MoV5Si2 (P-4m2, No. 115), zirconium atom occupying a vanadium lattice site (Zr_V) (site 1 of 2), sublattice concentration 1/20; r2SCAN+rVV10; DOS within ~0.4 eV of E_F: 0.999 states/eV per atom
dicobalt nitride (P-31m, No. 162), (11-20) surface plane, film thickness 9.3 Å; N12; work function φ: 4.05 eV
InNbZr2 (P4/mmm, No. 123), (110) surface plane, film thickness 5.0 Å; r2SCAN+D3(BJ); E_surf: 1.92 J m⁻²
ReMo2S5Te (Cm, No. 8), bismuth atom occupying a tellurium lattice site (BiTe), sublattice concentration 1/4; HISS; DOS within ~0.4 eV of E_F: 0.121 states/eV per atom